Computed values

Compound, Space group, Case, Method, Remark, Lowest phonon resonance frequency (sharp or broad resonance) in the scattering phase shifts [THz]
3C-SiC, F-43m, "Fe on Si's site, charge -1, 5 unpaired electrons", PBEsol (partly with r2SCAN force constants) + T-matrix, not checked against measurements; the defect's scattering is probably a little low; a charged defect's resonance can depend on the cell's size; leaves out scattering by the defect's spin or reorientation, 6.3